Simulation summary

| crystal | symmetry | case | method | result | measured |
|---|---|---|---|---|---|
| V3Mo | P4/mmm, No. 123 | - | SevenNet-l3i5 (machine-learned potential) | min. optical phonon freq. at Γ (imag. as negative) 117.4 cm-1 | - |
| PdPt2Bi2 | R-3m | -2% biaxial strain in the (0001) plane | PBEsol | min. optical phonon freq. at Γ (imag. as negative) 84.62 cm-1 | - |
| MoNi5 | Cmmm, No. 65 | at 4 GPa | EAM (force field) | min. optical phonon freq. at Γ (imag. as negative) 172.9 cm-1 | - |
| Ge2N2O | Cmc21, No. 36 | +2% uniaxial strain along [010], other dimensions held | PBEsol | min. optical phonon freq. at Γ (imag. as negative) 136.9 cm-1; average high-frequency dielectric constant 4.157; mean long-wavelength refractive index 2.039 | Ge2N2O (phase not stated): refractive index = 1.8 (film, GeO2 layer nitrided by long ammonia anneal) |
| WRhPt | Imm2, No. 44 | - | PBEsol | min. optical phonon freq. at Γ (imag. as negative) 119.7 cm-1; dimensionless electron–phonon coupling λel-ph 0.388; electron mean free path (EMFP) at 300 K 8.735 nm | - |
| K2BeO2 | I4/mmm, No. 139 | - | r2SCAN | min. optical phonon freq. at Γ (imag. as negative) 81.31 cm-1; mean phonon thermal conductivity κph at a temperature of 300 K 4.068 W/m-K; 300 K lattice thermal conductivity (LTC) transverse to the c axis 4.487 W/m-K; lattice thermal conductivity parallel to c (300 K) 3.231 W/m-K; average lattice thermal conductivity of the isotopically pure crystal at 300 K 4.093 W/m-K | - |
| BaPdCuGa | R3m, No. 160 | -1.5% biaxial strain in the (0001) plane | r2SCAN | min. optical phonon freq. at Γ (imag. as negative) 49.57 cm-1 | - |
| Cd5SnS4Se2 | P-3m1, No. 164 | - | r2SCAN | min. optical phonon freq. at Γ (imag. as negative) 36.95 cm-1 | - |
| Mg2PbGePAs3 | P1, No. 1 | - | HISS | min. optical phonon freq. at Γ (imag. as negative) 69.51 cm-1 | - |
| HfPdGe | P-6m2, No. 187 | - | PBEsol | min. optical phonon freq. at Γ (imag. as negative) 98.24 cm-1; ρph(300 K) in the ab plane 36.79 μΩ cm; ρc (phonon-limited, 300 K) 15.43 μΩ cm; dimensionless electron–phonon coupling λel-ph 0.423; electron mean free path (EMFP) at 300 K 7.348 nm | - |
| CoB | Pnma, No. 62 | -1.5% biaxial strain in the (010) plane | r2SCAN | min. optical phonon freq. at Γ (imag. as negative) 204.6 cm-1 | - |
| In4AlN2As3 | R3m | - | PBEsol | min. optical phonon freq. at Γ (imag. as negative) 28.68 cm-1 | - |
| Ca2CuS3 | Immm | - | HSE12 | min. optical phonon freq. at Γ (imag. as negative) 79.48 cm-1 | - |
| Sr2BaCd | P4mm, No. 99 | - | HSE06 | min. optical phonon freq. at Γ (imag. as negative) 50.99 cm-1 | - |
| Pb6S5Se | C2/m, No. 12 | - | PBEsol | min. optical phonon freq. at Γ (imag. as negative) 45.55 cm-1; mean phonon thermal conductivity κph at a temperature of 300 K 1.524 W/m-K; average lattice thermal conductivity of the isotopically pure crystal at 300 K 1.525 W/m-K | - |
| Bi4Se3O4 | Amm2, No. 38 | -1.2% biaxial strain in the (010) plane | PBEsol | min. optical phonon freq. at Γ (imag. as negative) 36.60 cm-1 | - |
| CuGaSnSe4 | I-4, No. 82 | - | PBEsol | min. optical phonon freq. at Γ (imag. as negative) 66.19 cm-1; mean phonon thermal conductivity κph at a temperature of 300 K 4.213 W/m-K; 300 K lattice thermal conductivity (LTC) transverse to the c axis 3.976 W/m-K; lattice thermal conductivity parallel to c (300 K) 4.687 W/m-K; average lattice thermal conductivity of the isotopically pure crystal at 300 K 4.288 W/m-K | - |
| SiC | P-6m2, No. 187 | +0.5% uniaxial strain along [11-20] | r²SCAN+rVV10 | min. optical phonon freq. at Γ (imag. as negative) 62.17 cm-1; mean phonon thermal conductivity κph at a temperature of 300 K 102.2 W/m-K; 300 K lattice thermal conductivity (LTC) transverse to the c axis 150.7 W/m-K; lattice thermal conductivity parallel to c (300 K) 5.299 W/m-K; average lattice thermal conductivity of the isotopically pure crystal at 300 K 104.9 W/m-K | SiC (6H, P63mc): thermal conductivity = 4.9 W/(cm K) (single crystal, in the basal plane, 300 K, n-type, N impurity 1e17 per cm3, longitudinal heat flow); unstrained SiC (4H, P63mc): thermal conductivity = 345 W/(m K) (single crystal, along c, 300 K, semi-insulating); unstrained SiC (α, P63mc): thermal conductivity = 490 W/(m K) (300 K) |
| Mg3Sc4Al | P4/mmm | - | HSE06 | min. optical phonon freq. at Γ (imag. as negative) 93.80 cm-1 | - |
| TiFeCoSi | F-43m, No. 216 | -0.75% biaxial strain in the (001) plane | r2SCAN | min. optical phonon freq. at Γ (imag. as negative) 247.1 cm-1 | - |
| CsOsF6 | R-3, No. 148 | - | r2SCAN | min. optical phonon freq. at Γ (imag. as negative) 65.37 cm-1 | - |
| NaLi2AgI4 | I-42m, No. 121 | -4.5% uniaxial strain along [110], other dimensions held | PBEsol | min. optical phonon freq. at Γ (imag. as negative) 25.07 cm-1; average high-frequency dielectric constant 3.613; mean long-wavelength refractive index 1.901 | - |
| SrThBr6 | R-3, No. 148 | +1% biaxial strain in the (0001) plane | PBEsol | min. optical phonon freq. at Γ (imag. as negative) 33.31 cm-1; average high-frequency dielectric constant 3.427; mean long-wavelength refractive index 1.851; birefringence Δn (ne − no) 0.010 | - |
| ScAgTe2 | P3m1, No. 156 | - | r2SCAN | min. optical phonon freq. at Γ (imag. as negative) 54.05 cm-1 | - |